DFT results

NbV4Ir5 (P4/mmm)
functional: DFT-r2SCAN
formation energy: -0.57 eV/atom

Rb$_{2}$YCu$_{3}$F$_{12}$ (C2)
functional: DFT-r2SCAN
formation energy: -2.66 eV/atom

V$_{4}$Ru$_{3}$Pt$_{2}$ (C2/m)
functional: DFT-r2SCAN
states at Fermi level with spin-orbit coupling: 0.75 per eV per atom
cohesive energy with spin-orbit coupling: 5.57 eV/atom

C$_{6}$H$_{6}$BrCuNO$_{4}$ (P2$_{1}$/c)
functional: r2SCAN+rVV10
electron mass (along b): 24 m_e
electron mass (at 19° from a): 31 m_e

Ce$_{2}$PS (I4$_{1}$/amd)
functional: DFT-r2SCAN
interband ε2 (0.5 eV): 20
interband ε2 (0.75 eV): 17
interband ε2 (1 eV): 9.3
interband ε2 (1.25 eV): 6.9
interband ε2 (1.5 eV): 3.9
interband ε2 (2 eV): 4.6

HfPdIn (P$\bar{6}$2m)
functional: DFT-r2SCAN
colour CIELAB (L*): 79
colour CIELAB (a*): -4
colour CIELAB (b*): 5
colour CIELAB (C*): 6

K$_{2}$Mn$_{3}$S$_{4}$ (P2/c)
functional: DFT-r2SCAN
bulk modulus: 29 GPa

Ca$_{5}$Ni$_{6}$Ge$_{6}$ (Im$\bar{3}$m)
functional: DFT-r2SCAN
formation energy: -0.55 eV/atom

BaPb$_{5}$Te$_{6}$ (C2/m)
functional: r2SCAN+rVV10
mean Bader basin volume (Ba): 28.4 Å³
mean Bader basin volume (Pb): 28.2 Å³
mean Bader basin volume (Te): 43.2 Å³

Ti4MoC4 (I4/m)
functional: DFT-r2SCAN
shear modulus: 154 GPa
Young's modulus: 377 GPa
Poisson ratio: 0.23
density: 5.54 g/cm³
hydrostatic bulk modulus: 230 GPa
universal anisotropy index: 0.16

zinc(II) nitrate (Pa$\bar{3}$)
functional: DFT-r2SCAN
nearest neighbours (N–O): 1.25 Å
nearest neighbours (Zn–O): 2.11 Å

AgZrSi2O7 (C2)
functional: DFT-r2SCAN
field gradient Vzz (Si): 1.21 ×10²¹ V/m²
field gradient's asymmetry (Si): 0.73